Calculated properties

| compound | space group | system | functional | result |
|---|---|---|---|---|
| rhombohedral Ta$_4$NbC$_5$ | R-3m, No. 166 | substitutional B on the C site (site 2 of 3), 6.67% B doping | DFT (PBEsol) | density of states within about 0.4 eV of the Fermi level 0.321 states/eV per atom |
| tetragonal ScInAl$_2$N$_4$ | I-4, No. 82 | substitutional Si on the In site, (001)-oriented, in-plane biaxial strain of -1%, 1 of 4 sites doped | MACE-MPA-0+D3(BJ) (machine-learned potential) | substitution energy -2.1 eV |